Calculated properties

- Zn3BeSe4(110) surface (space group P-43m, #215): band alignment (HSE06, as a correction to r2SCAN+rVV10) limiting carrier injection barrier from rutile TiO2 (HSE06) -2.00 eV, VBO relative to rutile TiO2 (HSE06, positive for a VBM below that of the rutile) -2.00 eV, HSE06 electron injection barrier from rutile TiO2 at the most stable facet 1.76 eV
- Ca4RuN4 (space group P-1), (-112) surface: DFT-r2SCAN surface energy γ 0.83 J/m2
- Al2Hf5N3 (space group R-3m), face: (0 0 1): DFT-r2SCAN minimum surface energy among terminations of the (001) plane 1.97 J/m2, work function of the most stable (001) termination 3.99 eV
- AgCuSO4 (space group Fdd2), no spin: DFT-HSE06 E_f -0.96 eV atom⁻¹
- AgCdGaSe3 (space group Cm): r2SCAN+rVV10 E_f -0.56 eV atom⁻¹
- Ba19In9N9 (space group C2/m), (110) surface: r2SCAN+rVV10 (remark: perhaps lowered by a distortion) surface energy γ 0.58 J/m2
- wolframite InTaO4 (space group P2/c): DFT-r2SCAN elongation of the Wulff shape 1.35, flatness of the Wulff polyhedron 1.16, proportion of the equilibrium particle surface occupied by the dominant facet type 34 %, surface energy weighted by Wulff facet area fractions 1.203 J/m2, energy of formation of a 5 nm nanocrystal -2.513 eV atom⁻¹, sphericity of the equilibrium crystal shape 0.91
- TlSe-type InGaTe2 (space group I4/mcm, #140): DFT-r2SCAN magnetic moment 0.00 μB per atom
- YMgCu10(01-15) surface (space group R3m, #160): DFT-r2SCAN surface energy γ 1.55 J/m2
- Cs2BaNb2O7 (space group Fmm2): r2SCAN, without spin-orbit coupling, over all directions average electron effective mass 0.95 m_e
- Gd2Hg (space group Pnma, #62): r2SCAN+rVV10 maximum on-site magnetic moment 7.34 μ_B, μ_0M_s 0.00 T, absolute value of the spin polarization at E_F 0.00 %, E(lowest non-FM order) − E(FM) -38 meV per magnetic atom
- MgBe2Se3 (space group Cc, #9), neutral Se vacancy, selenium-rich environment: DFT-HSE06 formation energy E_f 4.22 eV
- CsSnS3 (space group P-1, #2): DFT-HSE06 calculated band gap 2.71 eV [measured: band gap 2.44 eV (triclinic)]
- Pb27Ti2WO33 (space group P1, #1): r2SCAN+rVV10 E_f -1.51 eV atom⁻¹
- Ba5In5O12 (space group P-1, #2): DFT-r2SCAN magnetic moment 0.00 μB per atom
- YW15Rh48 (space group Fmm2, #42): DFT-r2SCAN V/N 14.2 Å³/atom
- TaFePd6(201) surface (space group P4/mmm, #123), slab: large: learned potential, on a structure that it relaxed and DFT didn't MLIP adsorption energy of CO at the MLIP-relaxed geometry, without DFT relaxation -1.36 eV
- CoRh2Se4 (space group C2/m, #12): DFT-r2SCAN incompressibility 84 GPa
- LuAlO3 (space group Pnma), (100) surface: r2SCAN+rVV10 (remark: about 0.6 eV less on a face of like energy) depth of the conduction band minimum below the vacuum level in semilocal DFT 0.35 eV, semi-local DFT ionization potential (IP) 7.15 eV
- ZrO2 (space group Pca21), interstitial C: r2SCAN, against HSE06's band edges position of the defect's donor level below E_CBM 2.32 eV, acceptor ionisation energy (E_A − E_V) 3.34 eV
- PrEuRuH6 (space group F-43m), (110) surface: DFT-r2SCAN surface energy γ 0.72 J/m2
- Cu16Zn7MnSn8S32 (space group I-4, #82): DFT-r2SCAN (remark: the magnetic order is undecided) magnetic moment 0.08 μB per atom
- HgTaTe2 (space group R-3m, #166): r2SCAN+rVV10 incompressibility 29 GPa
- Ca3EuTi8F40 (space group Cm, #8): PBE0 calculated band gap 1.59 eV